compound & case & functional & remark & solute segregation energy, referenced to a substitutional site in bulk MoSi$_{2}$ (negative values favour segregation) [eV] \\
\hline
Si substituting for Mo at the coincidence interface of tetragonal MoSi2(110) with Si-terminated 3C-SiC(111) & Mo-site antisite (1.4 Å from the interface plane, one per 0.71 nm²), 4:9 commensurate cells, misorientation 0.1°, SiC strains -2% and -2.3% & r2SCAN meta-GGA & not checked against measurements; an idealized interface, with no sites tried inside the SiC & -2.14 \\
Mn_Si at the (114)[1-10] symmetric tilt grain boundary in C11b MoSi$_{2}$ & Si substitutional site, 0.2 Å off the boundary plane, 1 solute/0.81 nm² & r2SCAN meta-GGA & not checked against measurements & -1.58 \\
Si-site Sb at the commensurate MoSi$_{2}$(110)/TaN(0001) heterointerface, with tetragonal MoSi$_{2}$ and N-terminated TaN of WC type & most compressed Si site substituted (one solute per 0.71 nm²), 4:9 commensurate cells, misorientation 0.1°, TaN strains 2.8% and 2.5% & r2SCAN meta-GGA & not checked against measurements; an idealized interface, with no sites tried inside the TaN & 0.22 \\